Simulation summary

- amorphous SiO₂ with 4.1×10¹⁴ OH/cm², reaction O-H* + Hf(MeCp)2Me(OMe) → O-Hf(MeCp)2(OMe)* + CH4 (Hf(MeCp)2Me(OMe) = methoxo(methyl)bis(methylcyclopentadienyl)hafnium) at a full inhibitor layer of acetic acid (bound by AcOH + OH* → C2H3O2* + H2O; 3.4 per nm²), less one molecule per cell,, 1.45 nm² cell: rev-vdW-DF2//r2SCAN+rVV10 (remark: not checked against measurements; one patch of a glass that a learned potential made; the slab has a lower form) transition-state energy referenced to the reactants at infinite separation 0.07 eV, ΔE‡ (from the adsorbed state) 1.04 eV, shift of the transition-state energy by the inhibitor, inhibited less uninhibited surface, each at its best site 0.79 eV, reaction energy from the separated reactants to the adsorbed products -2.15 eV, reaction energy from the separated reactants to the separated products -2.00 eV
- Ru(0001) (clean surface), reaction [C6H15O3Si]* + Hf(OtBu)4 → OtBu* + [C6H15O3Si]Hf(OtBu)3* (Hf(OtBu)4 = tetrakis(tert-butoxo)hafnium) at a full inhibitor layer of trimethoxy(propyl)silane (bound by Si(nPr)(OMe)3 → SiC6H15O3* + ½ H2; 1.9 per nm²), less one molecule per cell,, 1.57 nm² cell: rev-vdW-DF2//r2SCAN+rVV10 (remark: not checked against measurements; an unconfirmed saddle) transition-state energy referenced to the reactants at infinite separation 1.33 eV, ΔE‡ (from the adsorbed state) 2.34 eV
- a-Si₃N₄ slab terminated by NH₂ (4.3 nm⁻²) and NH (4.3 nm⁻²), reaction N-H* + Ru(EtCp)(dmpd) → N-Ru(dmpd)* + EtCpH (Ru(EtCp)(dmpd) = (2,4-dimethylpentadienyl)(ethylcyclopentadienyl)ruthenium) at a full inhibitor layer of acetylacetone (enol) (bound by Hacac + NH2* → C5H7O2* + NH3; 3.4 per nm²), less one molecule per cell,, 1.16 nm² cell: HSE06-D3(BJ)//r2SCAN+rVV10 (remark: not checked against measurements; a spectator ligand has slipped on or left its metal; its edge-sharing tetrahedra may be unusually reactive; one patch of a glass that a learned potential made; the slab has a lower form) transition-state energy referenced to the reactants at infinite separation 2.88 eV, shift of the transition-state energy by the inhibitor, inhibited less uninhibited surface, each at its best site 1.69 eV, reaction energy from the separated reactants to the adsorbed products 2.35 eV
- amorphous Al₂O₃ with 7.2×10¹⁴ OH/cm², reaction [C5H9O2]* + Mo(CO)6 → [C5H9O2]Mo(CO)5* + CO at a full inhibitor layer of pivalic acid (bound by tBuCOOH + OH* → C5H9O2* + H2O; 3.6 per nm²), less one molecule per cell,, 1.11 nm² cell: ωB97M-V//r2SCAN+rVV10 (remark: not checked against measurements; one patch of a glass that a learned potential made; the slab has a lower form) transition-state energy referenced to the reactants at infinite separation 0.92 eV, ΔE‡ (from the adsorbed state) 1.49 eV, reaction energy from the separated reactants to the adsorbed products 0.47 eV, reaction energy from the separated reactants to the separated products 0.82 eV
- W(110) (clean surface), reaction [C4H10O3P]H* + Hf(NEtMe)4 → [C4H10O3P]Hf(NEtMe)3* + HNEtMe (Hf(NEtMe)4 = tetrakis(ethylmethylamido)hafnium) at a full inhibitor layer of butylphosphonic acid (bound by BuPO3H2 → PC4H10O3* + ½ H2; 5.4 per nm²), 1.48 nm² cell: r2SCAN+rVV10 (remark: not checked against measurements; from a constrained structure, not a true saddle) transition-state energy referenced to the reactants at infinite separation 5.22 eV, ΔE‡ (from the adsorbed state) 5.94 eV
- amorphous HfO₂ with 6.7×10¹⁴ OH/cm², reaction O-H* + HfCp(NMe2)3 → O-Hf(C5H5)(NMe2)2* + HNMe2 (HfCp(NMe2)3 = (cyclopentadienyl)tris(dimethylamido)hafnium) at a full inhibitor layer of butanoic acid (bound by nPrCOOH + OH* → C4H7O2* + H2O; 5.0 per nm²), less one molecule per cell,, 1.19 nm² cell: rev-vdW-DF2//r2SCAN+rVV10 (remark: not checked against measurements; a surface atom is drawn up, over an unknown barrier; an unconfirmed saddle; one patch of a glass that a learned potential made) transition-state energy referenced to the reactants at infinite separation 1.12 eV, ΔE‡ (from the adsorbed state) 1.93 eV, shift of the transition-state energy by the inhibitor, inhibited less uninhibited surface, each at its best site 2.52 eV